Computed values

Compound; Case; Method; Remark; Distance from the moved O to the nearest Al after relaxation [angstrom]
IrAl(110)/Pca2_1-ZrO2(001)/IrAl(110) heterostructure under short-circuit boundary conditions; 8 cation planes thick, CsCl-type IrAl strained to fit the film, abrupt single-domain model, polarization counted from cubic fluorite, polarized from bottom to top, with one O moved from the film's outermost layer into the electrode at the bottom interface, one per 80 Å², neutral cell; r²SCAN+rVV10; "not checked against measurements; an electrode reconstructed"; 1.76